Calculations on the (100) orthorhombic PdAu surface (Pmma) (d_slab = 11.7 Å) with EAM (force field) yield a surface formation energy of 1.2 J m-2. With r²SCAN, we obtain for the (010) monoclinic ThZrTiO6 surface (Cm) (d_slab = 5.8 Å) a surface formation energy of 1.1 J m-2. With EAM (force field), we obtain for the (100) tetragonal Ti4CoCu3 surface (I4mm) (d_slab = 6.4 Å) a surface formation energy of 1.5 J m-2. Calculations on the (010) surface of SrLaAu3 (Cmcm) (14.3 Å film) with HSE (remark: doubtful: it includes the strain energy of another functional's geometry) yield a surface formation energy of 0.7 J m-2. With vdW-DF-cx, we obtain for the (001) tetragonal CrBr2 surface (P4_2/mnm) (d_slab = 7.5 Å) (remark: doubtful: it includes the strain energy of another functional's geometry) a surface formation energy of 0.7 J m-2. Calculations on the (110) surface of Lu3Ru2Ge3 (Cmcm) (7.8 Å film) with r²SCAN+SOC (remark: doubtful: it includes the strain energy of another functional's geometry) yield a surface formation energy of 1.9 J m-2. Calculations on the (100) tetragonal Mg4Bi2N surface (I4/mmm) (d_slab = 8.7 Å) with GGA-PBEsol yield a surface formation energy of 0.7 J m-2. Calculations on the (100) tetragonal Ti2NbGe2 surface (P4/mbm) (d_slab = 13.6 Å) with r²SCAN yield a surface formation energy of 2.4 J m-2. Calculations on the (11-20) surface of BaNi3 (P63/mmc) (10.2 Å film) with HSE (remark: doubtful: it includes the strain energy of another functional's geometry) yield a surface formation energy of 1.1 J m-2. Calculations on the (110) surface of WCo5Al4 (P4/mmm) (7.8 Å film) with HSE (remark: doubtful: it includes the strain energy of another functional's geometry) yield a surface formation energy of 2.8 J m-2. Calculations on the (010) orthorhombic W5Ag surface (Cmmm) (d_slab = 13.9 Å) with HISS (remark: doubtful: it includes the strain energy of another functional's geometry) yield a surface formation energy of 5.0 J m-2. With BLYP, we obtain for the (11-20) hexagonal SrPdP surface (P6_3/mmc) (d_slab = 4.1 Å) (remark: doubtful: it includes the strain energy of another functional's geometry) a surface formation energy of 0.7 J m-2. With PET-OMat-S (machine-learned potential), we obtain for the (001) orthorhombic TiV3 surface (Cmcm) (d_slab = 8.4 Å) a surface formation energy of 2.0 J m-2. With GGA-PBEsol, we obtain for the (110) surface of Cs2TcBr6 (Fm-3m) (11.1 Å film) a surface formation energy of 0.1 J m-2. With r²SCAN+SOC, we obtain for the (11-20) surface of Th2N2S (P-3m1) (15.9 Å film) (remark: doubtful: it includes the strain energy of another functional's geometry) a surface formation energy of 1.3 J m-2. With HSE, we obtain for the (010) monoclinic Pb2Sn2HgS5 surface (Cm) (d_slab = 6.2 Å) a surface formation energy of 0.3 J m-2. Calculations on the (010) orthorhombic Lu2S2Te surface (Immm) (d_slab = 13.1 Å) with LDA (remark: doubtful: it includes the strain energy of another functional's geometry) yield a surface formation energy of 0.6 J m-2. Calculations on the (110) tetragonal ZrGeO4 surface (I4_1/amd) (d_slab = 4.7 Å) with GGA-PBEsol yield a surface formation energy of 1.1 J m-2. With PET-OMAD-S (machine-learned potential), we obtain for the (11-20) rhombohedral Ga2Al3P5 surface (R3m) (d_slab = 7.7 Å) a surface formation energy of 1.0 J m-2. With GGA-PBEsol, we obtain for the (100) tetragonal VCr8 surface (I4/mmm) (d_slab = 4.2 Å) (remark: doubtful: the cells may be in different spin or electronic states, so their differences needn't come from the stated change) a surface formation energy of 3.9 J m-2. With HSE, we obtain for the (11-20) trigonal Pb2SnSTe2 surface (P3m1) (d_slab = 11.0 Å) a surface formation energy of 0.3 J m-2. With r²SCAN, we obtain for the (110) tetragonal Hf2MnRh surface (P4/mmm) (d_slab = 11.2 Å) (remark: doubtful) a surface formation energy of 2.0 J m-2. With LDA, we obtain for the (010) surface of Ag2HgGeSe3Te (Cm) (8.4 Å film) (remark: doubtful: it includes the strain energy of another functional's geometry) a surface formation energy of 0.4 J m-2. Calculations on the (100) monoclinic Ti2Nb3Ru5 surface (C2/m) (d_slab = 12.9 Å) with HSE (remark: doubtful: it includes the strain energy of another functional's geometry) yield a surface formation energy of 2.6 J m-2. With HSE, we obtain for the (110) tetragonal CoPt5Ni4 surface (P4/mmm) (d_slab = 7.6 Å) (remark: doubtful: it includes the strain energy of another functional's geometry) a surface formation energy of 1.9 J m-2. Calculations on the (10-10) hexagonal BaCrS3 surface (P6_3/mmc) (d_slab = 17.1 Å) with GGA-PBEsol yield a surface formation energy of 0.3 J m-2. Calculations on the (100) orthorhombic Mg2InBi surface (Pmmn) (d_slab = 13.3 Å) with LDA (remark: doubtful: it includes the strain energy of another functional's geometry) yield a surface formation energy of 0.4 J m-2. With PET-OMat-S (machine-learned potential), we obtain for the (110) surface of ScNi5Al4 (P4/mmm) (4.1 Å film) a surface formation energy of 1.4 J m-2. Calculations on the (110) orthorhombic Ti3NSe surface (Cmcm) (d_slab = 9.2 Å) with GGA-PBEsol yield a surface formation energy of 1.9 J m-2. With r²SCAN+SOC, we obtain for the (001) orthorhombic CaZnSn surface (Pnma) (d_slab = 7.9 Å) (remark: doubtful: it includes the strain energy of another functional's geometry) a surface formation energy of 0.9 J m-2. With r²SCAN+D3(BJ), we obtain for the (100) surface of CsAgCl2 (P4/nmm) (9.9 Å film) (remark: doubtful: it includes the strain energy of another functional's geometry) a surface formation energy of 0.3 J m-2. With GGA-PBEsol, we obtain for the (11-20) hexagonal SrAuBi surface (P6_3mc) (d_slab = 12.1 Å) a surface formation energy of 0.7 J m-2.